Calculated properties

[PW6B95-D3(BJ)//ωB97X-D3(BJ)] reaction of CoCl2 with SiHCl3 to form Co(SiCl3)Cl and HCl in the gas phase (remark: not checked against measurements; a ground state's spin is unsure): heat of reaction ΔH at 298 K = 132.1 kJ mol⁻¹
[r2SCAN] hafnium zirconate (Pc), C at the O position (C_{O}), on the O site with 2 Hf + 2 Zr neighbours at a mean 2.19 Å, net spin 0 μB at charge +2 and 1 μB at charge +1, in a metastable form at charge +1 (remark: it has rearranged away from the named sites; one charge is never the lowest (negative U); the host also self-traps holes; such values missed their lab check): emission bandwidth at 0 K for hole capture by a center of charge +1 = 0.48 eV
[HSE06] unsaturated bond on a Si atom bonded to three other Si atoms, close to the interface of HfSiO4 on Si(001), 0.5 Å into the Si from interface 2, the lower (001) face of Si against HfSiO4, total charge +1, reaction: Si-H → bare Si + H in a nearby bond (remark: one path at one site in one model; this method missed its lab check): E_a,rev = 0.53 eV
[r2SCAN] amorphous Ga-Zn oxide (Ga:Zn = 2:1), O atom (bonded to 1 Ga and 2 Zn; 3.15 Å from the defect) at an O vacancy with one H 2.3 Å away (charge -1; as H on metal; the missing O was bonded to 2 Ga and 1 Zn; the metals nearest to the vacant site are Zn at 1.2 Å, Ga at 1.7 Å, Ga at 2.5 Å, Ga at 3.0 Å and Ga at 3.1 Å) (remark: such values missed their lab check; a learned potential made the glass; metals trap two of the electrons): ¹⁷O quadrupole coupling constant (C_Q) = 5.27 MHz, electric-field-gradient (EFG) asymmetry η = 0.44
[DD-PBE0 on HSE06 geometries] monoclinic ZrO2 (P21/c), Ga on Zr's site, charge 0, spin 1/2, about C1 symmetry, nucleus: O with 3 Zr at 2.05 to 2.20 Å, 2.73 Å from the atom with the most spin (remark: a lower, rearranged state exists): isotropic hyperfine parameter a for ¹⁷O = -9.75 MHz, ¹⁷O dipolar hyperfine coupling T (A∥ = a_iso + 2T) = -8.96 MHz, local spin population from Voronoi analysis = 0.051 electrons
[PBEsol] platinum (Fm-3m), step along [010] on the (100) surface, unreconstructed, one layer high, from the vicinal (501) surface with terraces 9.8 Å wide: step relaxation energy per period (unrelaxed minus relaxed) = 296 meV, number of extra broken bonds per step period relative to the terraces (3.32 Å cutoff) = 2, step-edge repeat length = 3.92 Å, height of the surface step = 1.96 Å
[rev-vdW-DF2] Si(110) slab with H atoms on the remaining surface sites, band of the bend of SiH bonded to three Si (4 modes per cell) beside the reacting site before the step SiH3CH3(g) → SiH3* + CH3* (at two bonded surface atoms (bare Si and bare Si)), 1.3 nm² cell: harmonic vibrational frequency (intensity-weighted average) = 607 1/cm
[r²SCAN molecular dynamics] hydroxylated monoclinic HfO2(001), with 7.6 bridging OH per nm², then modified (added HF: 0.9 per nm²), recoil ejection of F from the surface, kick along the outward normal to the F atom, which has 1 F-Hf bond to the surface and lies 0.08 Å below the highest atom, 1.06 nm² cell at 0 K, one trajectory after a recoil of 8.409 eV (remark: the fragment may still share charge with the slab where its flight was stopped): max. F restoring force = 2.59 eV/Å, displacement of F along the outward surface normal at the maximum restoring force = 0.63 Å, angle between the flight direction and the surface normal as the F comes clear = 9 deg, lateral kinetic energy of the F atom as it clears the surface = 0.07 eV, kinetic energy of the substrate when F clears the surface = 0.34 eV, maximum atomic displacement in the slab as the F atom clears the surface = 0.98 Å
[HSE06-D3(BJ) on r²SCAN+rVV10 geometries] ZrSSe/SnS2 van der Waals bilayer sliding from AbC AcB to AbC BaC stacking, upper ZrSSe layer with S facing SnS2, Se facing vacuum and Zr in between, sites lettered from the bottom, anions in capitals, strained to a common lattice (remark: not checked against measurements): change in the vacuum-to-vacuum electric potential difference, top minus bottom = -23.5 mV, 2D switchable OOP polarization (half the absolute change in dipole moment per area) = 0.104 pC/m
[RPBE//rev-vdW-DF2] CH2CH surface species on a Ni2Al3(10-11) slab with aluminum termination (remark: the same calculation in rev-vdW-DF2 missed its lab check): formation energy referenced to gas-phase CH4 and H2 = 2.21 eV
[PBEsol on rescaled r²SCAN geometries] molybdenum (Im-3m), cleavage through a sheet of interstitial H in the (100) plane, 5.03 H per nm² or 1 per 2 primitive cells of the plane, neutral cell, cut between atomic planes 1.58 Å apart (remark: not checked against measurements; may be of another magnetic state): relaxed W_sep (total for the two surfaces) = 6.01 J m-2
[optB86b-vdW on r²SCAN geometries] nickel disilicide (Fm-3m), vacancy-mediated migration of Co, on Ni's site, paired with a vacancy of Ni (remark: not checked against measurements): E_b(solute–vacancy), with E_b > 0 for attraction = 0.00 eV
[HSE06] zirconium(IV) silicate (I4_1/amd), Y at the Zr position adjacent to Y at the Zr position (Y_{Zr}–Y_{Zr}), in its lowest form at each charge (remark: the supercell may bias an open shell's anisotropy; not checked against measurements): ΔE_f (q = -1, E_F = E_VBM) at a hydrostatic volume change ΔV/V_0 = -1.5% = 372 meV, ΔE_f (q = -1, E_F = E_VBM) at a hydrostatic volume change ΔV/V_0 = +1.5% = -369 meV, formation energy at -2% (001) biaxial strain relative to the unstrained crystal, charge state -1, Fermi level at the valence band maximum = 665 meV, formation energy at +2% (001) biaxial strain relative to the unstrained crystal, charge state -1, Fermi level at the valence band maximum = -619 meV, formation enthalpy change of the defect in charge state -1 with uniaxial loading along [100] to -1% strain, preferred orientation, Fermi energy at the valence-band edge = 142 meV, formation enthalpy change of the defect in charge state -1 with uniaxial loading along [100] to +1% strain, preferred orientation, Fermi energy at the valence-band edge = -172 meV
[HSE06+D3(BJ)] H interstitial near the amorphous HfO2/monolayer WSe2 interface, 0.4 Å into the monolayer WSe2 from interface 2, bonded to 1 O at charge +1, bonded to 2 Hf at charge -1 (remark: one site in one model; a metastable level; its depth differs with its charge; this method missed its lab check): Fermi level at the 0/-1 charge-state crossover, relative to the monolayer WSe2 VBM = 0.10 eV, E_C − ε(0/-1) for monolayer WSe2 = 1.65 eV, E(0/-1) − E_V, with E_V of amorphous HfO2 = 2.38 eV, trap level (0/-1) below E_C of a-HfO2 = 3.17 eV
[r²SCAN+rVV10//rev-vdW-DF2] the reaction RuO4* → RuO3* + O* on Ru/Si-terminated CsCl-type RuSi(110) precovered with 12.3 O per nm², 0.97 nm² cell (remark: the same calculation in rev-vdW-DF2 missed its lab check on clean surfaces' barriers; the layer has a lower arrangement that the search missed; the barrier may be too high, as the path starts above the reactants' lowest state; the surface itself rearranges; the layer rearranges into a higher form than its reference, and a lower one may exist; the search may have missed a lower arrangement of the layer; may include a further rebuilding of the surface; any barrier to entering the layer is left out; an earlier saddle may be higher): transition-state energy referenced to the vapor-phase reactant = -4.95 eV
[r2SCAN] trinickel silicide (Pm-3m), Cl trapped at a vacancy of Ni, Cl next to 4 Ni and 4 Si: Cl vibrational energy ħω (lowest of three modes, frozen host lattice) = 34 meV, Cl LVM energy (middle of 3 modes, fixed host) = 39 meV, highest of the three localised-mode energies of chlorine (frozen host) = 39 meV